Calculated properties

Q: What does DFT (r2SCAN) give for tetragonal PdNbTa in P4/nmm?
A: The nearest-neighbour Ta–Pd distance is 2.71 angstrom and the NN Nb–Nb separation is 2.81 angstrom.

Task: estimate the DFT (r2SCAN) result for monoclinic SnRh$_{2}$Sb in P2$_{1}$/m.
Answer: incompressibility 144 GPa

Task: estimate the DFT (r2SCAN) result for PbCd2F6 in C2/m.
Answer: V/N 17.5 Å^3/atom

Task: estimate the DFT (r2SCAN) result for cubic Al$_{2}$MnV in F$\bar{4}$3m (remark: may be wrong, to judge by measurements).
Answer: Curie temperature 2200 K, T$_{ord}$ (mean field) 3240 K, Curie-Weiss temperature θ$_{CW}$ -4330 K and total magnon bandwidth W$_{mag}$ 930 meV